First-principles data

Task: estimate the RPBE on rescaled r²SCAN geometries result for brittle cleavage on a (111) plane containing an interstitial hydrogen layer in aluminum (#225) (1 H per 9 primitive in-plane unit cells (planar density 1.61 × 10¹⁴ cm⁻²), electrically neutral cell, fracture plane between layers initially 2.30 Å apart) (remark: not checked against measurements).
Answer: relaxed work of separation W$_{sep}$ (both surfaces combined) 1.371 J m-2

Task: estimate the PBEsol on rescaled r²SCAN geometries result for cleavage on the (100) plane of PbTe (Fm-3m) (cut between atomic planes 3.27 Å apart, with Pb and Te outermost on both sides) (remark: not checked against measurements).
Answer: relaxed cleavage energy (sum over both faces, 1×1 cell) 0.492 J m-2, ideal work of separation W$_{sep}$ to create two unrelaxed surfaces 0.580 J m-2 and ideal cleavage strength (rigid separation, estimated at the opening where the r2SCAN stress peaks) 4.62 GPa

Task: estimate the PBEsol on rescaled r²SCAN geometries result for cleavage fracture on a (111) plane decorated with Mg_Rh substitutional defects in rhodium metal (#225) (1 Mg per 4 primitive in-plane unit cells (planar density 4.0 × 10¹⁴ cm⁻²), electrically neutral cell, fracture plane between layers initially 2.19 Å apart) (remark: not checked against measurements; may be of another magnetic state).
Answer: relaxed work of separation W$_{sep}$ (both surfaces combined) 4.56 J m-2

Task: estimate the DFT-r2SCAN result for cleavage along the (0001) plane of tantalum nitride (#187) (isostructural with WC, separated along a stepped surface, in-plane cell edges 2.94 and 5.09 Å) (remark: not checked against measurements; r2SCAN probably overstates the clean faces' magnetism).
Answer: relaxed work of separation W$_{sep}$ for the lowest-energy structure found with r2SCAN (both surfaces combined) 7.03 J m-2

Task: estimate the RPBE on rescaled r²SCAN geometries result for cleavage fracture on a (111) plane decorated with Bi_Cu substitutional defects in copper (#225) (1 Bi per 4 primitive in-plane unit cells (planar density 4.52 × 10¹⁴ cm⁻²), electrically neutral cell, fracture plane between layers initially 2.06 Å apart) (remark: not checked against measurements; the guests by themselves already part the crystal).
Answer: relaxed work of separation W$_{sep}$ (both surfaces combined) 0.545 J m-2

Q: What does r²SCAN+rVV10 on r²SCAN geometries give for cleavage along the (001) plane of hafnia (#14) (baddeleyite structure, axes a < b < c, β = 100°, cut between atomic planes 0.21 Å apart, with O outermost on both sides, reconstructed in a cell of 5.11 × 10.36 Å) (remark: not checked against measurements)?
A: The relaxed work of separation W$_{sep}$ for the lowest-energy structure found with r2SCAN (both surfaces combined) is 3.90 J m-2.

Task: estimate the r²SCAN+rVV10 on r²SCAN geometries result for cleavage along the (111) plane of cobalt aluminide (#221) (cleaved between atomic layers 0.81 Å apart, one surface Al-terminated and the other Co-terminated) (remark: not checked against measurements; r2SCAN probably overstates the clean faces' magnetism).
Answer: relaxed cleavage energy (sum over both faces, 1×1 cell) 6.11 J m-2, ideal work of separation W$_{sep}$ to create two unrelaxed surfaces 6.28 J m-2 and ideal cleavage strength (rigid separation, estimated at the opening where the r2SCAN stress peaks) 36.3 GPa

Q: What does r²SCAN+rVV10 on r²SCAN geometries give for cleavage on the (01-12) plane of Ru (P63/mmc) (cut between atomic planes 0.53 Å apart) (remark: not checked against measurements)?
A: The relaxed cleavage energy (sum over both faces, 1×1 cell) is 7.52 J m-2, the ideal work of separation W$_{sep}$ to create two unrelaxed surfaces is 7.89 J m-2 and the ideal cleavage strength (rigid separation, estimated at the opening where the r2SCAN stress peaks) is 45.4 GPa.

Task: estimate the PBEsol on rescaled r²SCAN geometries result for cleavage along the (111) plane of silicon carbide (#216) (cleaved between atomic layers 1.89 Å apart, one surface Si-terminated and the other C-terminated) (remark: not checked against measurements; may depend on the slab's thickness).
Answer: relaxed cleavage energy (sum over both faces, 1×1 cell) 7.34 J m-2 and ideal work of separation W$_{sep}$ to create two unrelaxed surfaces 7.86 J m-2

Task: estimate the PBEsol on rescaled r²SCAN geometries result for cleavage along the (211) plane of magnesium oxide (#225) (stepped cut, 5.93 × 7.27 Å cell) (remark: not checked against measurements).
Answer: relaxed work of separation W$_{sep}$ for the lowest-energy structure found with r2SCAN (both surfaces combined) 4.29 J m-2

Task: estimate the PBEsol on rescaled r²SCAN geometries result for cleavage along the (111) plane of cerium dioxide (#225) (fluorite structure, cleaved between atomic layers 1.57 Å apart, both surfaces O-terminated) (remark: not checked against measurements).
Answer: relaxed cleavage energy (sum over both faces, 1×1 cell) 1.604 J m-2, ideal work of separation W$_{sep}$ to create two unrelaxed surfaces 1.621 J m-2 and ideal cleavage strength (rigid separation, estimated at the opening where the r2SCAN stress peaks) 14.9 GPa

Q: What does PBEsol on rescaled r²SCAN geometries give for cleavage along the (100) plane of diplatinum silicide (#139) (cleavage across an interplanar gap of 1.97 Å, exposing Pt and Si atoms on each side) (remark: not checked against measurements)?
A: The relaxed cleavage energy (sum over both faces, 1×1 cell) is 3.63 J m-2, the ideal work of separation W$_{sep}$ to create two unrelaxed surfaces is 3.83 J m-2 and the ideal cleavage strength (rigid separation, estimated at the opening where the r2SCAN stress peaks) is 30.8 GPa.

Task: estimate the r²SCAN+rVV10 on r²SCAN geometries result for cleavage on the (110) plane of NaCl (Fm-3m) (with a stepped cut in a cell of 5.60 × 7.92 Å) (remark: not checked against measurements).
Answer: relaxed work of separation W$_{sep}$ for the lowest-energy structure found with r2SCAN (both surfaces combined) 0.818 J m-2

Q: What does HSE06 on r²SCAN geometries give for cleavage on the (111) plane of BaF2 (Fm-3m) (fluorite-type structure, cut between atomic planes 1.79 Å apart, with F outermost on both sides) (remark: not checked against measurements)?
A: The relaxed cleavage energy (sum over both faces, 1×1 cell) is 0.582 J m-2.

Q: What does RPBE on rescaled r²SCAN geometries give for cleavage on the (111) plane of Ag (Fm-3m) (cut between atomic planes 2.37 Å apart) (remark: not checked against measurements)?
A: The relaxed cleavage energy (sum over both faces, 1×1 cell) is 1.112 J m-2, the ideal work of separation W$_{sep}$ to create two unrelaxed surfaces is 1.114 J m-2 and the ideal cleavage strength (rigid separation, estimated at the opening where the r2SCAN stress peaks) is 8.53 GPa.